Simulation summary

| crystal | system | functional | remark | smallest-magnitude principal value of the ²⁹Si hyperfine tensor [MHz] | median-magnitude eigenvalue of A(²⁹Si) [MHz] | silicon-29 hyperfine interaction along the principal axis of strongest coupling [MHz] |
|---|---|---|---|---|---|---|
| elemental silicon-I | Te(Si)–Vac(Si) center, charge -1, spin 1/2, about Cs symmetry, nucleus: Si with 4 Si at 2.36 to 2.37 Å, 6.15 Å from the atom with the most spin, mean of 2 alike | DFT-HSE06 | the isotropic part lacks core polarization | -7.59 | -7.87 | -12.9 |